Relaxed structures from a DFT study of interstitial H near the interface of GeO2 on Ge(001)

They can include metastable forms and reference structures, such as a clean host or a free molecule. Learned potentials proposed many of the starting structures, and made any amorphous part.

A periodic cell (Ge124H7O63, net moment 1 μB), relaxed in r2SCAN:
194
Lattice="11.3532 0 0 0 11.3532 0 0.4811 -0.3806 28.5721" pbc="T T T"
O 5.058 4.735 0.039
H 4.375 9.267 0.057
O 5.786 0.564 0.574
O 8.585 8.156 0.74
O 3.18 2.793 0.798
H 11.159 5.41 1.016
Ge 7.223 1.347 1.294
Ge 2.043 7.426 1.263
Ge 9.756 9.411 1.267
Ge 1.984 1.625 1.424
Ge 4.316 3.991 1.466
Ge 10.197 4.334 1.515
Ge 3.876 9.155 1.479
Ge 7.448 7.071 1.641
Ge 0.198 8.371 2.638
Ge 8.609 11.13 2.59
Ge 0.196 2.724 2.735
Ge 2.993 5.616 2.684
Ge 3.063 11.16 2.699
Ge 5.933 2.764 2.822
Ge 5.747 8.334 2.848
Ge 8.751 5.568 3.009
Ge 10.086 1.184 4.014
Ge 1.609 4.18 4.13
Ge 1.532 9.849 4.133
Ge 4.506 1.234 4.15
Ge 7.2 9.842 4.158
Ge 7.281 4.146 4.312
Ge 4.411 6.879 4.26
Ge 10.22 7.018 4.254
Ge 8.72 2.584 5.51
Ge 3.037 2.708 5.517
Ge 0.275 5.564 5.614
Ge 2.968 8.397 5.569
Ge 8.69 8.445 5.567
Ge 0.124 11.231 5.571
Ge 5.824 5.521 5.713
Ge 5.861 11.235 5.655
Ge 10.345 3.867 6.778
Ge 1.604 1.29 6.949
Ge 7.199 7.093 7.004
Ge 4.385 9.819 7.015
Ge 10.071 9.843 7.04
Ge 7.294 1.297 7.053
Ge 4.391 4.092 7.064
Ge 1.607 6.99 7.073
H 9.326 4.819 7.71
Ge 2.988 -0.105 8.391
Ge 0.249 2.66 8.435
Ge 0.142 8.411 8.447
Ge 8.677 -0.108 8.496
Ge 5.85 2.715 8.459
Ge 3.014 5.563 8.485
Ge 5.806 8.449 8.454
Ge 8.409 5.854 8.665
Ge 4.387 1.306 9.848
Ge 1.58 9.843 9.836
Ge 10.116 1.326 9.878
Ge 1.569 4.149 9.887
Ge 7.182 4.188 9.914
Ge 4.438 6.995 9.895
Ge 10.07 7.063 9.94
Ge 7.23 9.84 9.909
Ge 8.697 2.81 11.248
Ge 5.765 -0.1 11.292
Ge 11.537 -0.115 11.284
Ge 3.005 2.731 11.307
Ge 11.476 5.571 11.289
Ge 3.003 8.447 11.268
Ge 5.792 5.563 11.359
Ge 8.652 8.451 11.36
Ge 7.187 1.419 12.578
Ge 1.567 7.022 12.647
Ge 1.616 1.268 12.723
Ge 7.223 6.987 12.748
Ge 10.117 9.86 12.729
Ge 4.371 4.166 12.783
Ge 10.087 4.174 12.759
Ge 4.371 9.846 12.777
Ge 8.61 0.014 13.914
Ge 11.56 2.699 14.091
Ge 2.922 5.62 14.119
Ge 11.572 8.406 14.14
Ge 5.832 2.739 14.155
Ge 8.667 5.618 14.181
Ge 5.769 8.386 14.166
Ge 2.981 -0.104 14.283
Ge 7.305 9.886 15.323
Ge 10.056 1.276 15.395
Ge 1.596 4.128 15.524
Ge 7.242 4.178 15.579
Ge 4.255 7.034 15.633
Ge 10.174 6.983 15.581
Ge 4.512 1.276 15.665
Ge 1.55 9.789 15.741
Ge 9.155 8.963 16.582
Ge 10.879 10.782 16.733
Ge 8.932 2.903 16.802
Ge 6.019 -0.211 16.916
Ge 3.322 3.046 16.929
Ge 11.33 5.282 16.923
Ge 5.623 5.472 16.895
Ge 2.946 8.415 17.296
O 10.044 4.147 17.354
O 4.474 4.267 17.539
H 6.9 0.64 17.826
O 6.37 6.451 18.186
O 8.395 8.845 18.195
O 8.456 2.159 18.345
H 0.572 5.644 18.263
O 10.79 0.172 18.359
O 2.518 2.467 18.4
Ge 4.701 9.732 18.399
O 2.09 7.445 18.591
O 10.676 7.513 19.35
O 3.952 11.095 19.253
O 6.738 3.912 19.567
Ge 9.191 8.411 19.686
O 5.505 8.755 19.657
O 1.103 9.758 19.694
Ge 8.243 3.026 19.837
Ge 6.352 7.228 19.758
Ge 0.958 8.019 19.812
Ge 11.066 10.805 19.917
Ge 2.606 2.96 20.073
O 9.63 4.012 20.194
O 3.845 4.163 20.308
O 1.121 3.769 20.47
O 7.956 7.468 20.462
O 9.71 9.86 20.533
Ge 5.506 4.413 20.728
Ge 3.967 0.231 20.916
O 5.633 6.142 20.944
O 11.486 0.754 20.963
O 2.85 1.555 21.077
O 8.039 1.914 21.168
O 5.595 0.709 21.338
Ge 10.96 3.902 21.318
O 1.259 7.601 21.483
O 3.506 10.219 21.89
Ge 6.57 1.92 22.122
O 10.893 5.443 22.088
O 5.888 3.536 22.196
O 10.7 2.762 22.609
O 5.707 8.416 22.582
Ge 11.233 1.103 22.656
Ge 0.442 6.738 22.783
O 10.044 0 23.238
Ge 4.431 9.493 23.174
O 3.428 2.804 23.597
O 10.469 7.57 23.62
O 1.284 0.966 23.693
O 7.729 6.425 23.705
O 6.984 1.527 23.753
Ge 6.138 7.179 23.776
O 1.726 6.244 23.87
H 3.948 3.515 23.99
O 4.697 6.138 23.953
O 3.239 8.618 24.103
O 5.025 10.824 24.143
Ge 3.206 6.926 24.539
Ge 6.563 0.092 24.646
Ge 2.119 2.218 24.587
Ge 9.264 6.725 24.607
O 7.925 10.345 24.617
Ge 9.524 -0.286 24.89
O 1.031 3.549 24.876
O 10.071 5.243 25.088
O 6.048 8.232 25.187
O 10.488 9.771 25.529
H 9.504 0.957 25.753
O 2.82 1.502 26.019
Ge 11.262 4.302 25.966
O 8.758 7.621 26.039
O 6.423 0.664 26.294
O 3.109 6.683 26.27
O 1.711 10.171 26.447
Ge 7.114 8.003 26.539
O 10.41 2.987 26.77
O 0.474 7.706 26.852
Ge 11.539 9.423 26.851
Ge 2.667 0.126 27.066
O 0.872 5.092 27.207
O 6.404 6.594 27.284
Ge 1.751 6.617 27.405
O 6.933 9.447 27.513
O 4.205 10.735 27.453
O 8.174 4.365 27.613
Ge 5.943 10.918 27.553
Ge 9.38 3.211 28.186
Ge 6.969 5.374 28.413
O 10.819 9.872 28.386
O 1.788 0.614 28.498
O 8.605 1.648 28.493

A periodic cell (Ge124H7O63, charge +1), relaxed in r2SCAN:
194
Lattice="11.3532 0 0 0 11.3532 0 0.4811 -0.3806 28.5721" pbc="T T T"
H 4.354 9.264 0.044
O 4.993 4.817 0.089
O 5.776 0.553 0.578
O 3.15 2.807 0.802
O 8.574 8.199 0.768
H 11.14 5.413 1.01
Ge 2.019 7.427 1.25
Ge 7.201 1.353 1.288
Ge 9.75 9.452 1.28
Ge 1.958 1.633 1.42
Ge 4.265 4.012 1.487
Ge 10.172 4.341 1.504
Ge 3.856 9.152 1.466
Ge 7.44 7.088 1.632
Ge 0.191 8.39 2.629
Ge 8.59 11.162 2.614
Ge 0.17 2.735 2.734
Ge 2.919 5.62 2.709
Ge 3.046 11.163 2.684
Ge 5.902 2.772 2.803
Ge 5.729 8.336 2.835
Ge 8.734 5.577 3.001
Ge 10.066 1.222 4.042
Ge 4.482 1.241 4.137
Ge 7.179 9.845 4.149
Ge 1.519 9.866 4.131
Ge 1.542 4.184 4.173
Ge 4.369 6.89 4.236
Ge 10.212 7.032 4.231
Ge 7.249 4.148 4.285
Ge 8.686 2.629 5.539
Ge 3.012 2.711 5.513
Ge 8.687 8.449 5.539
Ge 2.955 8.408 5.561
Ge 0.11 11.244 5.571
Ge 5.844 11.237 5.639
Ge 5.773 5.516 5.662
Ge 0.192 5.581 5.662
Ge 10.114 4.054 6.945
Ge 7.208 7.044 6.934
Ge 1.565 1.325 6.957
Ge 7.277 1.285 7.043
Ge 4.396 9.808 7.005
Ge 10.057 9.847 7.031
Ge 4.381 4.084 7.054
Ge 1.613 6.983 7.063
Ge 8.424 5.332 8.165
Ge 2.989 -0.087 8.383
Ge 0.178 2.72 8.441
Ge 5.823 2.676 8.446
Ge 5.832 8.412 8.446
Ge 0.21 8.47 8.413
Ge 8.679 -0.102 8.491
Ge 3.016 5.556 8.48
H 9.455 6.234 9.09
Ge 1.624 9.864 9.85
Ge 4.386 1.285 9.857
Ge 10.129 1.31 9.885
Ge 1.583 4.137 9.886
Ge 7.207 4.114 9.878
Ge 4.447 6.984 9.885
Ge 7.238 9.835 9.888
Ge 10.317 7.222 10.105
Ge 0.208 -0.116 11.289
Ge 5.781 -0.116 11.293
Ge 3.019 2.72 11.309
Ge 8.72 2.781 11.257
Ge 5.842 5.559 11.311
Ge 3.037 8.445 11.273
Ge 0.211 5.546 11.361
Ge 8.636 8.453 11.372
Ge 7.205 1.399 12.587
Ge 1.635 1.264 12.735
Ge 1.635 7.028 12.691
Ge 10.151 9.847 12.731
Ge 4.424 4.154 12.753
Ge 10.097 4.164 12.771
Ge 7.24 6.959 12.756
Ge 4.394 9.84 12.789
Ge 8.632 -0.009 13.919
Ge 11.578 2.691 14.101
Ge 2.994 5.607 14.127
Ge 5.856 2.726 14.158
Ge 8.689 5.608 14.196
Ge 0.246 8.397 14.158
Ge 5.79 8.372 14.168
Ge 3.001 -0.109 14.293
Ge 7.328 9.865 15.328
Ge 10.076 1.26 15.398
Ge 1.635 4.121 15.513
Ge 7.264 4.166 15.587
Ge 10.198 6.972 15.593
Ge 4.534 1.268 15.672
Ge 4.294 7.028 15.654
Ge 1.571 9.787 15.756
Ge 9.177 8.953 16.595
Ge 10.898 10.775 16.747
Ge 8.953 2.887 16.806
Ge 6.041 -0.224 16.915
Ge 3.344 3.038 16.937
Ge 11.367 5.268 16.921
Ge 5.654 5.463 16.913
O 10.096 4.112 17.33
Ge 2.965 8.409 17.31
O 4.493 4.263 17.539
H 6.933 0.628 17.814
O 6.4 6.446 18.194
O 8.412 8.835 18.2
O 8.46 2.158 18.344
H 0.605 5.628 18.262
O 10.796 0.169 18.364
O 2.524 2.469 18.397
Ge 4.721 9.73 18.411
O 2.104 7.435 18.591
O 3.972 -0.255 19.247
O 10.691 7.502 19.337
O 6.739 3.908 19.565
Ge 9.209 8.398 19.693
O 5.526 8.75 19.658
O 1.115 9.75 19.671
Ge 8.246 3.026 19.841
Ge 6.37 7.221 19.77
Ge 0.969 8.012 19.813
Ge 11.081 10.797 19.922
Ge 2.609 2.964 20.073
O 9.636 4.011 20.179
O 3.849 4.167 20.299
O 1.121 3.771 20.458
O 7.973 7.46 20.47
O 9.73 9.846 20.538
Ge 5.509 4.408 20.73
Ge 3.974 0.234 20.915
O 5.641 6.137 20.948
O 11.5 0.744 20.968
O 2.856 1.557 21.072
O 8.045 1.915 21.17
O 5.602 0.707 21.336
Ge 10.961 3.904 21.311
O 1.257 7.605 21.486
O 3.504 10.219 21.877
Ge 6.574 1.918 22.124
O 10.889 5.446 22.079
O 5.886 3.531 22.196
O 10.698 2.761 22.597
O 5.692 8.414 22.574
Ge 11.227 1.102 22.657
Ge 0.43 6.741 22.783
O 10.031 0.002 23.235
Ge 4.421 9.495 23.169
O 3.409 2.813 23.596
O 10.453 7.572 23.614
O 1.273 0.966 23.699
O 7.712 6.426 23.701
O 6.984 1.526 23.756
Ge 6.121 7.178 23.769
O 1.706 6.25 23.88
H 3.934 3.52 23.992
O 4.679 6.141 23.956
O 3.224 8.625 24.096
O 5.014 10.828 24.137
Ge 3.191 6.935 24.537
Ge 6.551 0.094 24.646
Ge 2.105 2.222 24.587
Ge 9.246 6.731 24.6
O 7.913 10.347 24.626
Ge 9.512 -0.279 24.888
O 1.009 3.548 24.877
O 10.049 5.25 25.09
O 6.029 8.238 25.176
O 10.475 9.78 25.534
H 9.493 0.967 25.746
O 2.805 1.507 26.022
Ge 11.242 4.307 25.96
O 8.742 7.626 26.035
O 6.402 0.669 26.294
O 3.087 6.706 26.273
Ge 7.097 8.012 26.525
O 1.702 10.164 26.465
O 10.381 2.999 26.769
O 11.789 7.716 26.891
Ge 11.518 9.437 26.861
Ge 2.649 0.133 27.067
O 0.852 5.097 27.205
O 6.386 6.604 27.274
Ge 1.725 6.623 27.396
O 6.908 9.446 27.513
O 4.184 10.751 27.479
Ge 5.925 10.921 27.549
O 8.109 4.336 27.629
Ge 9.349 3.211 28.18
Ge 6.938 5.395 28.413
O 10.798 9.905 28.395
O 1.761 0.627 28.496
O 8.601 1.637 28.497

A periodic cell (Ge124H7O63, charge +1), relaxed in r2SCAN:
194
Lattice="11.3532 0 0 0 11.3532 0 0.4811 -0.3806 28.5721" pbc="T T T"
H 4.331 9.264 0.021
O 4.999 4.832 0.097
O 5.783 0.566 0.573
O 3.162 2.821 0.806
O 8.568 8.226 0.773
H 11.123 5.465 0.991
Ge 7.205 1.371 1.285
Ge 2.018 7.42 1.252
Ge 9.753 9.472 1.282
Ge 1.963 1.647 1.411
Ge 3.84 9.155 1.444
Ge 4.276 4.025 1.495
Ge 10.174 4.377 1.486
Ge 7.445 7.102 1.632
Ge 0.188 8.389 2.622
Ge 8.597 11.19 2.615
Ge 0.18 2.776 2.708
Ge 2.937 5.632 2.727
Ge 3.05 11.171 2.672
Ge 5.913 2.786 2.811
Ge 5.709 8.342 2.809
Ge 8.738 5.589 3.004
Ge 10.058 1.299 4.026
Ge 4.481 1.251 4.131
Ge 1.52 9.864 4.115
Ge 7.142 9.866 4.106
Ge 1.547 4.199 4.174
Ge 10.221 7.041 4.239
Ge 7.253 4.169 4.296
Ge 4.389 6.905 4.257
Ge 0.144 -0.031 5.505
Ge 3.021 2.721 5.512
Ge 8.603 8.421 5.48
Ge 8.703 2.691 5.58
Ge 2.964 8.426 5.568
Ge 5.844 11.253 5.637
Ge 5.808 5.54 5.695
Ge 0.191 5.574 5.676
Ge 9.83 10.078 6.787
Ge 1.579 1.338 6.966
Ge 7.269 1.319 7.039
Ge 10.105 4.12 7.021
Ge 7.262 7.016 7.009
Ge 4.41 9.811 7.005
Ge 4.414 4.074 7.052
Ge 1.681 6.926 7.051
H 10.822 9.042 7.619
Ge 2.996 -0.098 8.38
Ge 0.189 2.728 8.439
Ge 8.669 5.558 8.395
Ge 5.838 8.405 8.44
Ge 8.635 -0.063 8.526
Ge 5.85 2.702 8.465
Ge 3.055 5.511 8.496
Ge 0.388 8.161 8.702
Ge 7.272 4.161 9.845
Ge 4.403 1.283 9.854
Ge 10.149 1.316 9.89
Ge 1.592 4.116 9.905
Ge 10.041 6.9 9.925
Ge 4.468 6.967 9.892
Ge 7.236 9.802 9.903
Ge 1.659 9.862 9.893
Ge 0.199 -0.136 11.302
Ge 5.784 -0.131 11.295
Ge 3.03 2.698 11.316
Ge 8.713 2.773 11.256
Ge 5.866 5.532 11.309
Ge 11.513 5.519 11.324
Ge 3.058 8.412 11.3
Ge 8.666 8.386 11.323
Ge 7.21 1.381 12.584
Ge 1.64 1.242 12.738
Ge 4.434 4.137 12.748
Ge 1.599 6.992 12.659
Ge 7.245 6.952 12.746
Ge 10.142 9.791 12.703
Ge 10.107 4.125 12.776
Ge 4.41 9.823 12.802
Ge 8.633 -0.051 13.894
Ge 11.582 2.66 14.11
Ge 2.98 5.585 14.099
Ge 0.244 8.369 14.148
Ge 5.862 2.709 14.159
Ge 8.693 5.587 14.181
Ge 5.799 8.347 14.174
Ge 3.004 -0.132 14.296
Ge 7.334 9.844 15.328
Ge 10.069 1.22 15.384
Ge 1.643 4.101 15.505
Ge 7.27 4.153 15.582
Ge 10.196 6.944 15.586
Ge 4.282 7.001 15.636
Ge 4.538 1.249 15.671
Ge 1.57 9.76 15.748
Ge 9.181 8.925 16.591
Ge 10.898 10.745 16.74
Ge 8.955 2.86 16.791
Ge 3.347 3.019 16.932
Ge 11.372 5.242 16.911
Ge 5.651 5.444 16.902
Ge 6.046 11.111 16.913
O 10.123 4.061 17.316
Ge 2.967 8.385 17.301
O 4.501 4.238 17.537
H 6.936 0.608 17.816
O 6.385 6.44 18.181
O 8.412 8.812 18.195
O 8.461 2.142 18.336
H 0.602 5.606 18.255
O 10.796 0.147 18.355
O 2.518 2.459 18.39
Ge 4.721 9.712 18.402
O 2.106 7.415 18.586
O 3.969 11.082 19.237
O 10.692 7.481 19.336
O 6.744 3.901 19.555
Ge 9.21 8.378 19.689
O 5.526 8.739 19.655
O 1.115 9.73 19.666
Ge 8.25 3.016 19.828
Ge 6.367 7.209 19.761
Ge 0.97 7.993 19.806
Ge 11.081 10.778 19.914
Ge 2.608 2.954 20.066
O 9.638 4.006 20.168
O 3.85 4.155 20.291
O 1.124 3.765 20.459
O 7.971 7.441 20.464
O 9.73 9.827 20.532
Ge 5.51 4.397 20.719
Ge 3.975 0.223 20.903
O 5.639 6.125 20.941
O 11.5 0.726 20.959
O 2.856 1.545 21.062
O 8.048 1.905 21.158
O 5.603 0.695 21.325
Ge 10.96 3.895 21.305
O 1.26 7.586 21.481
O 3.503 10.214 21.873
Ge 6.578 1.907 22.11
O 10.887 5.431 22.086
O 5.888 3.519 22.186
Ge 11.224 1.089 22.645
O 10.691 2.747 22.585
O 5.69 8.408 22.57
Ge 0.428 6.732 22.779
O 10.033 -0.013 23.229
Ge 4.422 9.493 23.164
O 3.404 2.812 23.578
O 10.45 7.569 23.605
O 1.269 0.959 23.69
O 6.994 1.515 23.741
O 7.708 6.423 23.701
Ge 6.118 7.175 23.767
O 1.7 6.252 23.888
H 3.925 3.523 23.972
O 4.674 6.139 23.958
O 3.223 8.626 24.093
O 5.019 10.823 24.133
Ge 3.188 6.938 24.537
Ge 6.557 0.089 24.639
Ge 2.101 2.22 24.571
Ge 9.243 6.733 24.596
O 7.918 10.34 24.631
Ge 9.517 -0.285 24.884
O 1.004 3.545 24.861
O 10.047 5.253 25.09
O 6.026 8.239 25.173
O 10.485 9.778 25.534
H 9.501 0.964 25.738
Ge 11.245 4.308 25.949
O 2.806 1.508 26.005
O 8.74 7.63 26.03
O 6.407 0.675 26.284
O 3.086 6.716 26.274
Ge 7.096 8.021 26.52
O 1.712 10.159 26.474
O 10.382 3.004 26.761
O 11.786 7.718 26.911
Ge 11.523 9.44 26.866
Ge 2.652 0.142 27.06
O 0.859 5.093 27.192
O 6.385 6.618 27.279
Ge 1.726 6.621 27.396
O 6.906 9.455 27.509
O 4.189 10.771 27.483
Ge 5.93 10.934 27.544
O 8.106 4.346 27.617
Ge 9.351 3.227 28.17
Ge 6.945 5.407 28.411
O 10.802 9.921 28.396
O 1.765 0.65 28.485
O 8.608 1.654 28.497

A periodic cell (Ge124H7O63, charge +1), relaxed in r2SCAN:
194
Lattice="11.3532 0 0 0 11.3532 0 0.4811 -0.3806 28.5721" pbc="T T T"
H 4.38 9.261 0.049
O 5.025 4.796 0.075
O 5.793 0.56 0.576
O 3.172 2.808 0.804
O 8.589 8.192 0.764
H 11.162 5.417 1.014
Ge 2.039 7.426 1.249
Ge 7.22 1.355 1.287
Ge 9.764 9.445 1.273
Ge 1.98 1.63 1.417
Ge 4.296 4.008 1.48
Ge 10.193 4.342 1.5
Ge 3.874 9.153 1.468
Ge 7.453 7.088 1.632
Ge 0.207 8.388 2.626
Ge 8.602 11.153 2.607
Ge 0.19 2.733 2.725
Ge 2.968 5.629 2.704
Ge 3.067 11.164 2.685
Ge 5.927 2.774 2.812
Ge 5.745 8.339 2.841
Ge 8.753 5.576 2.997
Ge 10.091 1.206 4.027
Ge 4.505 1.241 4.138
Ge 1.59 4.178 4.145
Ge 1.536 9.86 4.126
Ge 10.215 7.04 4.231
Ge 7.194 9.845 4.154
Ge 7.271 4.162 4.295
Ge 4.409 6.89 4.258
Ge 8.687 2.599 5.518
Ge 3.039 2.711 5.515
Ge 0.268 5.614 5.619
Ge 2.972 8.409 5.563
Ge 8.697 8.459 5.556
Ge 0.127 11.235 5.569
Ge 5.86 11.242 5.648
Ge 5.815 5.522 5.704
Ge 10.345 3.895 6.775
Ge 1.602 1.298 6.949
Ge 7.211 7.086 6.98
Ge 4.391 9.825 7.008
Ge 10.073 9.849 7.038
Ge 7.288 1.291 7.063
Ge 4.391 4.094 7.062
Ge 1.626 7.006 7.082
H 9.285 4.768 7.704
Ge 2.986 -0.102 8.401
Ge 0.155 8.425 8.439
Ge 8.68 -0.111 8.498
Ge 0.241 2.671 8.465
Ge 5.838 2.705 8.456
Ge 3.019 5.562 8.489
Ge 5.807 8.448 8.456
Ge 8.431 5.825 8.663
Ge 1.587 9.842 9.845
Ge 4.39 1.297 9.857
Ge 10.113 1.314 9.891
Ge 7.192 4.147 9.916
Ge 1.584 4.151 9.902
Ge 4.439 6.995 9.899
Ge 10.115 7.041 9.927
Ge 7.232 9.839 9.909
Ge 0.193 -0.119 11.29
Ge 5.768 -0.109 11.299
Ge 3.012 2.721 11.316
Ge 8.708 2.793 11.271
Ge 11.495 5.558 11.309
Ge 3.01 8.445 11.277
Ge 8.649 8.425 11.342
Ge 5.809 5.565 11.352
Ge 7.192 1.402 12.591
Ge 1.621 1.262 12.734
Ge 1.583 7.016 12.659
Ge 10.129 9.833 12.715
Ge 4.391 4.153 12.777
Ge 10.094 4.168 12.772
Ge 7.231 6.978 12.757
Ge 4.377 9.84 12.787
Ge 8.616 -0.019 13.909
Ge 11.566 2.69 14.102
Ge 2.946 5.612 14.117
Ge 11.578 8.393 14.147
Ge 5.842 2.729 14.166
Ge 8.675 5.611 14.191
Ge 5.774 8.377 14.171
Ge 2.986 -0.11 14.292
Ge 7.311 9.87 15.33
Ge 10.059 1.255 15.389
Ge 1.614 4.121 15.52
Ge 7.25 4.172 15.587
Ge 4.266 7.027 15.64
Ge 10.181 6.972 15.592
Ge 4.517 1.268 15.674
Ge 1.553 9.782 15.746
Ge 9.161 8.953 16.592
Ge 10.884 10.773 16.741
Ge 8.935 2.883 16.798
Ge 6.026 -0.221 16.919
Ge 3.329 3.039 16.937
Ge 11.346 5.267 16.924
Ge 5.633 5.467 16.905
O 10.074 4.109 17.326
Ge 2.95 8.41 17.301
O 4.482 4.26 17.538
H 6.913 0.633 17.821
O 6.373 6.455 18.187
O 8.397 8.839 18.198
O 8.451 2.153 18.34
H 0.578 5.623 18.269
O 10.792 0.168 18.358
O 2.511 2.472 18.399
Ge 4.705 9.729 18.408
O 2.087 7.434 18.58
O 3.958 -0.256 19.248
O 10.677 7.505 19.338
O 6.744 3.915 19.564
Ge 9.196 8.404 19.69
O 5.508 8.752 19.66
O 1.106 9.748 19.674
Ge 8.246 3.024 19.835
Ge 6.355 7.225 19.766
Ge 0.957 8.01 19.807
Ge 11.074 10.799 19.918
Ge 2.606 2.964 20.075
O 9.641 4.004 20.174
O 3.852 4.162 20.297
O 1.127 3.78 20.473
O 7.96 7.463 20.465
O 9.719 9.851 20.534
Ge 5.51 4.409 20.728
Ge 3.969 0.235 20.915
O 5.635 6.138 20.948
O 11.495 0.746 20.963
O 2.851 1.557 21.074
O 8.043 1.914 21.165
O 5.598 0.707 21.334
Ge 10.96 3.901 21.314
O 1.256 7.595 21.477
O 3.503 10.222 21.884
Ge 6.574 1.917 22.119
O 10.881 5.442 22.086
O 5.889 3.531 22.195
O 10.698 2.758 22.601
O 5.697 8.416 22.574
Ge 11.229 1.099 22.653
Ge 0.431 6.737 22.778
O 10.037 -0.004 23.233
Ge 4.425 9.496 23.169
O 3.422 2.803 23.591
O 10.459 7.573 23.613
O 1.274 0.964 23.697
O 7.717 6.426 23.7
O 6.989 1.523 23.75
Ge 6.127 7.178 23.766
O 1.71 6.25 23.875
H 3.941 3.516 23.982
O 4.684 6.139 23.952
O 3.229 8.623 24.097
O 5.021 10.824 24.143
Ge 3.196 6.933 24.531
Ge 6.559 0.092 24.644
Ge 2.113 2.219 24.581
Ge 9.253 6.73 24.598
O 7.921 10.344 24.628
Ge 9.52 -0.283 24.886
O 1.026 3.553 24.871
O 10.058 5.249 25.09
O 6.035 8.235 25.177
O 10.488 9.777 25.532
H 9.503 0.962 25.745
O 2.813 1.505 26.017
Ge 11.255 4.307 25.953
O 8.75 7.625 26.033
O 6.412 0.67 26.292
O 3.095 6.701 26.267
Ge 7.106 8.013 26.523
O 1.716 10.161 26.466
O 10.4 2.996 26.763
O 11.801 7.715 26.898
Ge 11.531 9.435 26.858
Ge 2.661 0.133 27.064
O 0.861 5.095 27.204
O 6.397 6.607 27.279
Ge 1.738 6.619 27.394
O 6.918 9.447 27.512
O 4.196 10.755 27.486
Ge 5.938 10.924 27.549
O 8.14 4.349 27.623
Ge 9.371 3.214 28.174
Ge 6.959 5.394 28.409
O 10.808 9.905 28.392
O 1.777 0.63 28.495
O 8.617 1.644 28.496
